- trigonal VNiPt7 in P312, #149: r²SCAN formation energy -0.27 eV/atom
- tetragonal Zr2PdH2 in I4/mmm, #139, (103) surface: GGA-PBE work function 3.88 eV